DFT results

Within r2SCAN+rVV10, an isolated slab with 12 metal-atom layers built from bulk antipolar Pbca Hf₀.₅Zr₀.₅O₂ in the (201) orientation (indexed on a 10.0 × 5.2 × 5.1 Å cell, Hf and Zr in alternate planes, bare) (remark: not checked against measurements) is found to have a mean effective coordination number CN_eff for cation plane 1 from the top surface and its counterpart from the bottom surface of 4.8, a mean effective coordination number CN_eff for cation plane 2 from the top surface and its counterpart from the bottom surface of 6.5, a mean effective coordination number CN_eff for cation plane 3 from the top surface and its counterpart from the bottom surface of 6.8, a mean effective coordination number CN_eff for cation plane 4 from the top surface and its counterpart from the bottom surface of 6.8, a mean effective coordination number CN_eff for cation plane 5 from the top surface and its counterpart from the bottom surface of 6.8 and a mean effective coordination number CN_eff for cation plane 6 from the top surface and its counterpart from the bottom surface of 6.9.
Within r2SCAN+rVV10, an isolated GaN(100) slab of 8 cation planes built from the B1 (Fm-3m) phase (2×2 cell, with 3 H2O taken up on each face per 36 Å² cell) (remark: not checked against measurements; it may have no barrier to the lower form; only metastable) is found to have a mean effective coordination number CN_eff for cation plane 1 from the top surface and its counterpart from the bottom surface of 5.0, a mean effective coordination number CN_eff for cation plane 2 from the top surface and its counterpart from the bottom surface of 5.9, a mean effective coordination number CN_eff for cation plane 3 from the top surface and its counterpart from the bottom surface of 5.9 and a mean effective coordination number CN_eff for cation plane 4 from the top surface and its counterpart from the bottom surface of 6.0.
Within r2SCAN+rVV10, an isolated slab of 10 cation layers cut parallel to the (010) plane of β-Ga₂O₃ (space group C2/m) (indexed on a 12.2 × 3.0 × 5.8 Å cell, with 2 × (O replaced by 2 Cl) on each face per 69 Å² cell) (remark: not checked against measurements) is found to have a mean effective coordination number CN_eff for cation plane 1 from the top surface and its counterpart from the bottom surface of 4.0, a mean effective coordination number CN_eff for cation plane 2 from the top surface and its counterpart from the bottom surface of 4.6, a mean effective coordination number CN_eff for cation plane 3 from the top surface and its counterpart from the bottom surface of 4.8, a mean effective coordination number CN_eff for cation plane 4 from the top surface and its counterpart from the bottom surface of 4.9 and a mean effective coordination number CN_eff for cation plane 5 from the top surface and its counterpart from the bottom surface of 4.9.